First-principles data

- trigonal Se (P3121, #152): CHGNet 0.3.0+D3(BJ) (machine-learned potential) wavenumber of the lowest-lying optical phonon at the Brillouin zone centre (negative if imaginary) 32.89 cm-1
- InGa3Se4 (P3m1), -1% biaxial strain in the (0001) plane: SevenNet-l3i5+D3(BJ) (machine-learned potential) wavenumber of the lowest-lying optical phonon at the Brillouin zone centre (negative if imaginary) 17.92 cm-1
- hexagonal ZrN (zirconium nitride) (P63/mmc, #194): DFT (PBE) wavenumber of the lowest-lying optical phonon at the Brillouin zone centre (negative if imaginary) 180.1 cm-1
- GeS, nanosheet, strained +0.5% along both in-plane axes: SevenNet-0 (machine-learned potential) wavenumber of the lowest-lying optical phonon at the Brillouin zone centre (negative if imaginary) 58.90 cm-1
- trigonal Mg6Se5Te (P3m1, #156): DFT (PBE) wavenumber of the lowest-lying optical phonon at the Brillouin zone centre (negative if imaginary) 27.86 cm-1, average high-frequency dielectric constant 4.851, directionally averaged long-wavelength refractive index 2.203
- trigonal InGa3S4 (indium gallium sulfide) (P3m1, #156): PET-OMat-S+D3(BJ) (machine-learned potential) wavenumber of the lowest-lying optical phonon at the Brillouin zone centre (negative if imaginary) 23.34 cm-1
- rhombohedral ZrHfO4 (zirconium hafnium oxide) (R-3m, #166), at the lattice parameters of ZrTiO4: DFT (PBEsol) wavenumber of the lowest-lying optical phonon at the Brillouin zone centre (negative if imaginary) 125.5 cm-1, average high-frequency dielectric constant 5.547, directionally averaged long-wavelength refractive index 2.355, birefringence n∥ − n⊥ relative to the optic axis 0.013
- rhombohedral BaTiO3 (R3m), at 10 GPa: DFT (PBE) wavenumber of the lowest-lying optical phonon at the Brillouin zone centre (negative if imaginary) 148.8 cm-1, average high-frequency dielectric constant 6.274, directionally averaged long-wavelength refractive index 2.505, birefringence n∥ − n⊥ relative to the optic axis -0.052 [measured: BaTiO3 (P4mm) at ambient pressure: electronic permittivity = 5.76 (square of refractive index), size of the birefringence = 0.056 (single crystal, at 546 nm, 298 K); BaTiO3 (phase not stated) at ambient pressure: refractive index = 2.4 (single crystal, at 589 nm, described as isotropic)]
- vacancy-ordered double perovskite Cs2SnCl6, -1% equibiaxial strain in (001): PET-OMAD-S+D3(BJ) (machine-learned potential) wavenumber of the lowest-lying optical phonon at the Brillouin zone centre (negative if imaginary) 55.29 cm-1
- orthorhombic WMoSe4 (tungsten molybdenum selenide) (Pmma, #51), (100) biaxial strain, ε∥ = +3%, ε⊥ = 0: PBE+D3(BJ) wavenumber of the lowest-lying optical phonon at the Brillouin zone centre (negative if imaginary) 23.86 cm-1, average high-frequency dielectric constant 13.85, directionally averaged long-wavelength refractive index 3.722
- WMoN2 (P-6m2), +2% biaxial strain in the (0001) plane, other dimensions held: DFT (PBE) wavenumber of the lowest-lying optical phonon at the Brillouin zone centre (negative if imaginary) 89.37 cm-1
- trigonal In2BNAs2 (P3m1, #156): PET-MAD-S 1.6 (machine-learned potential) wavenumber of the lowest-lying optical phonon at the Brillouin zone centre (negative if imaginary) 37.81 cm-1
- tetragonal In2AlN2Sb (I-4m2, #119): PET-MAD-S 1.6 (machine-learned potential) wavenumber of the lowest-lying optical phonon at the Brillouin zone centre (negative if imaginary) -65.02 cm-1
- 1T-SnSe2 (P-3m1, #164), shear strain of +4.5% between the [1-100] and [11-20] directions: PBE+D3 wavenumber of the lowest-lying optical phonon at the Brillouin zone centre (negative if imaginary) 117.5 cm-1
- In2Ga3N2As3 (Imm2): PET-OMAD-S (machine-learned potential) wavenumber of the lowest-lying optical phonon at the Brillouin zone centre (negative if imaginary) 43.89 cm-1
- Cd2SeTe (R3m), -1% biaxial strain in the (0001) plane: bond-order (force field) wavenumber of the lowest-lying optical phonon at the Brillouin zone centre (negative if imaginary) 55.47 cm-1